| formula | case | method | remark | length of the newly formed Ga–F bond in the product [Å] |
|---|---|---|---|---|
| GaN(10-10) with all top-layer Ga and N atoms singly terminated by OH and H, respectively | etch step *Ga + *NH2 + HF(g) → *Ga-F + NH3(g) (HF turning NH2 into NH3; once the site has reacted with 1 HF), 0.99 nm² slab model | r²SCAN+rVV10 | - | 1.95 |
| fluorinated β-Ga2O3(010), with 2.9 terminal F and 8.7 bridging F per nm² | etch step *GaF2 + HF(g) → *GaF2-F + H (on 1 F) (HF splitting its H-F bond), at a site with one Ga that starts bonded to F at 1.75, F at 1.99, O at 1.87, O at 1.87 and O at 2.05 Å, 1.37 nm² cell | r²SCAN+rVV10 | the path only exchanges a proton, and ends with the molecule whole; the surface is metastable, as it has a lower form | 1.81 |